DFT results

According to LAK on r2SCAN geometries, a Ga atom (bonded to 4 O; 2.50 Å from the defect) at an O vacancy (charge +2; the missing O was bonded to 2 Ga and 1 Zn; nearest metals Ga at 1.8 Å, Zn at 2.4 Å, Ga at 2.5 Å, Ga at 3.2 Å and Ga at 3.5 Å) in amorphous Ga-Zn oxide (Ga:Zn = 5:1) (remark: such values missed their lab check; a learned potential made the glass) has a quadrupole coupling C_Q of ⁷¹Ga of -22.1 MHz.
According to HSE06 on r2SCAN geometries, a Ga atom (bonded to 5 O; 3.32 Å from the defect) at an O vacancy holding one H (charge +1; as H on metal; the missing O was bonded to 2 Ga and 2 Zn; nearest metals Ga at 2.2 Å, Zn at 2.4 Å, Ga at 2.4 Å, Zn at 2.6 Å and Ga at 3.5 Å) in amorphous GaZnO_x (Ga/Zn = 2/1) (remark: such values missed their lab check; a learned potential made the glass) has a quadrupole coupling C_Q of ⁷¹Ga of -12.4 MHz.
At the HSE06 on r2SCAN geometries level, a Ga atom (bonded to 5 O; to 4 O without the defect; 3.48 Å from the defect) at interstitial H (charge -1; as H on metal; nearest metals Zn at 1.6 Å, In at 1.9 Å, Zn at 2.5 Å, Ga at 3.5 Å and Ga at 3.5 Å) in amorphous InGaZnO4 (remark: such values missed their lab check; a learned potential made the glass; usually not the lowest form at this charge) shows a quadrupole coupling C_Q of ⁷¹Ga of -13.0 MHz.
According to HSE06 on r2SCAN geometries, a Ga atom (bonded to 4 O; 2.76 Å from the defect) at interstitial H (charge +1; as a hydroxyl; nearest metals Zn at 2.4 Å, Zn at 2.4 Å, Zn at 2.6 Å, Ga at 2.8 Å and Zn at 2.8 Å) in amorphous oxide with a metal composition of In:Ga:Zn = 1:3:6 (remark: such values missed their lab check; a learned potential made the glass; includes a lasting rearrangement of the glass) has a quadrupole coupling C_Q of ⁷¹Ga of -8.6 MHz.
At the LAK on r2SCAN geometries level, a Ga atom (bonded to 4 O; 3.44 Å from the defect) at an O vacancy with one H 2.2 Å away (charge -1; as H on metal; the missing O was bonded to 1 Ga and 3 Zn; the metals nearest to the vacant site are Zn at 1.5 Å, Zn at 1.9 Å, Zn at 2.1 Å, Ga at 2.3 Å and Ga at 3.4 Å) in amorphous Ga-Zn oxide (Ga:Zn = 1:1) (remark: such values missed their lab check; a learned potential made the glass; the structure isn't a minimum in HSE06; metals trap two of the electrons) shows a quadrupole coupling C_Q of ⁷¹Ga of 17.0 MHz.
According to HSE06 on r2SCAN geometries, a Ga atom (bonded to 4 O at 1.86 to 1.90 Å) in amorphous oxide with a metal composition of In:Ga:Zn = 2:3:1 (quenched sample no. 5, free of defects) (remark: such values missed their lab check; a learned potential made the glass; the sign means little, as η is near 1) has a quadrupole coupling C_Q of ⁷¹Ga of -13.7 MHz.
At the DFT (r2SCAN) level, a Ga atom (bonded to 4 O; 3.25 Å from the defect) at an O vacancy holding one H (charge -1; as H on metal; the missing O was bonded to 3 Ga; nearest metals Ga at 1.9 Å, Ga at 2.1 Å, Ga at 2.2 Å, Ga at 3.2 Å and Ga at 3.3 Å) in amorphous InGaO_x (In/Ga = 1/5) (remark: such values missed their lab check; a learned potential made the glass; metals trap two of the electrons, and in HSE06 such forms are almost never as stable as charge +1) shows a quadrupole coupling C_Q of ⁷¹Ga of -16.9 MHz and a field-gradient asymmetry η of 0.54.
At the HSE06 on r2SCAN geometries level, a Ga atom (bonded to 4 O at 1.80 to 1.90 Å) (the 4th highest in coupling of 5 such) in amorphous InGaO_x (In/Ga = 1/2) (quenched sample no. 6, free of defects) (remark: such values missed their lab check; a learned potential made the glass) shows a quadrupole coupling C_Q of ⁷¹Ga of -16.4 MHz.
According to LAK on r2SCAN geometries, a Ga atom (bonded to 4 O; 3.05 Å from the defect) at an O vacancy (charge +2; the missing O was bonded to 1 In, 1 Ga and 1 Zn; nearest metals Ga at 2.0 Å, Zn at 2.3 Å, In at 2.8 Å, Ga at 3.1 Å and Zn at 3.1 Å) in amorphous In-Ga-Zn oxide (In:Ga:Zn = 1:4:1) (remark: such values missed their lab check; a learned potential made the glass; includes a lasting rearrangement of the glass) has a quadrupole coupling C_Q of ⁷¹Ga of 9.1 MHz.
At the DFT (r2SCAN) level, a Ga atom (bonded to 4 O; 3.25 Å from the defect) at an O vacancy (charge +2; the missing O was bonded to 3 Ga; nearest metals Ga at 1.6 Å, Ga at 2.5 Å, Ga at 2.7 Å, Ga at 3.2 Å and Ga at 3.3 Å) in Ga2O3 in the amorphous phase (remark: such values missed their lab check; a learned potential made the glass) shows a quadrupole coupling C_Q of ⁷¹Ga of 11.2 MHz and a field-gradient asymmetry η of 0.68.
At the LAK on r2SCAN geometries level, a Ga atom (bonded to 4 O; 3.24 Å from the defect) at an O vacancy with one H 3.9 Å away (charge -1; as H on metal; the missing O was bonded to 2 Ga and 1 Zn; the metals nearest to the vacant site are Zn at 1.2 Å, Ga at 1.8 Å, Ga at 2.2 Å, Zn at 3.1 Å and Zn at 3.6 Å) in amorphous In-Ga-Zn oxide (In:Ga:Zn = 1:3:2) (remark: such values missed their lab check; a learned potential made the glass; metals trap two of the electrons, and in HSE06 such forms are almost never as stable as charge +1; includes a lasting rearrangement of the glass) shows a quadrupole coupling C_Q of ⁷¹Ga of -18.2 MHz.
At the HSE06 on r2SCAN geometries level, a Ga atom (bonded to 4 O; 3.50 Å from the defect) at interstitial H (charge -1; as H on metal; nearest metals Ga at 1.6 Å, Ga at 2.7 Å, Ga at 2.9 Å, Zn at 3.2 Å and Zn at 3.4 Å) in amorphous In-Ga-Zn oxide (In:Ga:Zn = 1:2:1) (remark: such values missed their lab check; a learned potential made the glass; usually not the lowest form at this charge) shows a quadrupole coupling C_Q of ⁷¹Ga of 15.5 MHz.